First-principles data

crystal	space group	system	theory	ionisation energy [eV]
LiSbTe2	P-3m1	(10-10) surface, 7.4 Å film	hybrid DFT (HSE06)	5.42
AuAlC2N4	C2/m	(010) surface, 6.3 Å film	DFT (PBE)	6.08
InAlPSb	R3m	(11-20) surface, 8.6 Å film	PW91	4.99
GaAlSb2	R3m	(11-20)-oriented surface, 4.4 Å thick film	revPBE	4.72
Hg3Zn2CdS3Se3	P31m	(10-10)-oriented surface, 18.5 Å thick film	DFT (LDA)	5.56
reidite (ZrSiO4)	I4_1/a	(001)-oriented surface, 10.6 Å thick film	HSE06@PBE	8.70
Sb2Te3	R-3m	2D form, number of layers: 1	PBE+D3	4.90
GaAlP2	-	(11-20) surface slab, slab thickness ca. 8 Å, Miller indices {110} in the underlying cubic lattice, Sb substitution at the outermost P positions	HSE06@PBE	4.50
Sc2GeHfO7	Cm	(010)-oriented surface, 8.8 Å thick film	DFT (PBEsol)	6.86
double perovskite Ba2YTaO6	Fm-3m	(110)-oriented surface, 6.0 Å thick film	DFT (PBE)	4.95
ZrSnS4	P2/m	2D form, number of layers: 1	DFT (LDA)	6.70
GeCu2O4	I-42m	(101)-oriented surface, 4.1 Å thick film	DFT (PBE)	7.01